Computed values

| crystal | space group | case | functional | remark | calculated VBM–CBM gap [eV] | measured |
|---|---|---|---|---|---|---|
| Cu2CdSiS4 | Pmn21 | - | GW (G0W0@r2SCAN) | doubtful: the differences between the cells may be largely numerical noise or rounding | 1.92 | band gap 2.45 eV (wurtz-stannite, 300 K, indirect) |
| Cd$_{3}$Hg$_{2}$Se$_{7}$Zn$_{2}$ | #160 | - | vdW-DF2 | - | 0.00 | - |
| Rb2O | P-3m1 | - | PBE0 | - | 1.77 | - |
| Y5AlSb6 | R3 | - | optB88-vdW | - | 0.00 | - |
| antifluorite Na$_{2}$S | - | - | HSE06@PBE | - | 3.51 | - |
| Rb2ZrCl2Br4 | C2/m | on the lattice of Rb2TiCl2Br4 | HSE06 hybrid DFT | - | 3.99 | - |
| Au$_{2}$In$_{2}$Sn | #164 | - | HSE06 hybrid DFT | - | 0.00 | - |
| BGeLiO$_{4}$ | #82 | - | HSE06 hybrid DFT | - | 6.85 | - |
| PdAg | Fd-3m | - | rSCAN | - | 0.00 | - |
| NbO$_{3}$Rb | #160 | - | HSE06 hybrid DFT | - | 3.75 | - |
| CS$_{14}$ | #166 | pressure: 4.5 GPa | RS-DDH | - | 3.46 | - |
| InTi3Ag2 | P4/mmm | - | HSE06 hybrid DFT | - | 0.00 | - |
| V4GaGe | P4/mmm | +1% biaxial strain in the (001) plane | HSE06 hybrid DFT | - | 0.00 | - |
| Ge$_{3}$Y | #63 | under uniaxial strain of -1% in the [010] direction | optB86b-vdW | - | 0.00 | - |
| Hf$_{2}$S$_{2}$Se$_{4}$Sn | #5 | - | HSE06+D3(BJ) | - | 0.55 | - |
| IK$_{2}$O$_{6}$Y | #225 | (001)-plane biaxial strain: +1% | DD-PBE0 | - | 5.49 | - |